DFT results

crystal  system  method  remark  average O K-edge XAS onset for the 3 atoms with 1 In and 1 Ga nearest neighbors (σ_abs = 0.25 Mb, 1 eV broadening, calibrated against the measured peak of ZnO) [eV]  average O K-edge XAS onset for the 3 atoms with 1 In and 2 Zn nearest neighbors (σ_abs = 0.25 Mb, 1 eV broadening, calibrated against the measured peak of ZnO) [eV]  O K-edge XAS centroid (528–548 eV, 1 eV broadening, calibrated to the measured ZnO peak, averaged over 16 sites) [eV]  lowest O K-edge XAS centroid among 16 sites (528–548 eV window, 1 eV broadening, aligned to the experimental peak of ZnO) [eV]  normalized first moment of the O K-edge XAS over 528–548 eV (1 eV broadening, energy axis aligned to the experimental ZnO peak, highest of 16 sites) [eV]  O K-edge NEXAFS centroid variability between sites (1 SD, n = 16) [eV]
low-density amorphous structure of InGaZnO₄ at 5.24 grams per cubic centimetre  hydroxyl's O at interstitial H (charge +1)  r2SCAN with half a core hole  such values missed their lab check; a learned potential made the glass; some sites aren't minima in HSE06; some sites include a lasting rearrangement of the glass  533.63  533.78  540.06  539.68  540.62  0.28